Computed values

DFT-PBE run on monoclinic NaLiTaNbO6 (C2), biaxially strained by +2% in the (100) plane, cell otherwise fixed finished: average nearest-neighbour interatomic distance = 2.010 angstrom, min. Na–1NN distance = 2.381 angstrom, first-shell Na bond distance (max.) = 2.501 angstrom